crystal; case; functional; remark; result
(101) surface of α-cristobalite SiO2 with a single-silanol density of 4.9 nm⁻²; "W atom (in F4H3N2W; bonded to 4 F and 2 N, and to O of the surface) of the adsorbed product of the step O-WF5* + N2H4 → O-WF4(NHNH2)* + HF (earlier: WF6 binds at O-H and loses F as HF), 0.61 nm⁻² coverage"; r2SCAN ΔSCF on r2SCAN+rVV10 geometries; "its lab check passed, but had no case like this; its calibration, in a metal, may not carry over; the product may have lower forms; less sure, as electrons probably drifted into a level that the hole pulls down; functionals disagree widely; less sure for a transition metal in a compound"; W 4f7/2 binding energy (referenced to the vacuum level of the adsorbate-free surface, calibrated to one measured line) 42.52 eV
clean (110) surface of tungsten; "surface W atom (bonded to 10 W, and to 2 C of the adsorbate; 0.1 Å above the adsorbate-free surface's top heavy atom) beside intact adsorbed Mo(C6H6)2, 0.88 nm⁻² coverage"; r2SCAN ΔSCF on r2SCAN+rVV10 geometries; "its lab check passed, but had no case like this; partly dissociated, with a bond stretched by over 18%"; "binding energy of the W 4f7/2 photoemission line (zero at the Fermi level, calibrated using one measured line) 31.11 eV; EB(W 4f7/2) − EB(substrate W 4f7/2) -0.28 eV; initial-state part of BE(W 4f7/2) − BE(substrate W 4f7/2) -0.20 eV; final-state term of ΔEB(W 4f7/2) relative to the substrate peak -0.08 eV"
AlN(10-10), with one NH2 on each top Al and one H on each top N; "W atom (in F5W; bonded to 5 F, and to 2 N of the surface) of reacted WF6 (split into F5H2NW (with NH2 from the slab, on N) and F (on Al)), coverage 1.08 per nm²"; r2SCAN ΔSCF on r2SCAN+rVV10 geometries; "its lab check passed, but had no case like this; its calibration, in a metal, may not carry over; other products may be lower; less sure, as electrons probably drifted into a level that the hole pulls down; functionals disagree widely; less sure for a transition metal in a compound"; W 4f7/2 binding energy (referenced to the vacuum level of the adsorbate-free surface, calibrated to one measured line) 41.02 eV
bare Mo(110); W atom (bonded to O and 4 Cl, and to 4 Mo of the surface) of intact adsorbed WOCl4, coverage 0.89 per nm²; PBEsol ΔSCF on r2SCAN+rVV10 geometries; "its lab check passed, but had no case like this; partly dissociated, with a bond stretched by over 18%; its calibration, in a metal, may not carry over; at best metastable, as a reacted form is lower; less sure for a transition metal in a compound"; binding energy of the W 4f7/2 photoemission line (zero at the Fermi level, calibrated using one measured line) 31.79 eV
clean TiN(100); "W atom (in Cl4W; bonded to 4 Cl, and to N and Ti of the surface) of reacted WCl6 (split into Cl4W (on N and Ti) and 2 × Cl (on Ti)), 0.86 nm⁻² coverage"; PBEsol ΔSCF on r2SCAN+rVV10 geometries; "its lab check passed, but had no case like this; its calibration, in a metal, may not carry over; other products may be lower; less sure for a transition metal in a compound"; binding energy of the W 4f7/2 photoemission line (zero at the Fermi level, calibrated using one measured line) 31.89 eV
bare Al(111); W atom (bonded to 6 F, and to Al of the surface) of intact adsorbed WF6, coverage 0.91 per nm²; r2SCAN ΔSCF on r2SCAN+rVV10 geometries; "its lab check passed, but had no case like this; partly dissociated, with a bond stretched by over 18%; its calibration, in a metal, may not carry over; at best metastable, as a reacted form is lower; about the mean of a spin-split line; less sure for a transition metal in a compound"; binding energy of the W 4f7/2 photoemission line (zero at the Fermi level, calibrated using one measured line) 33.11 eV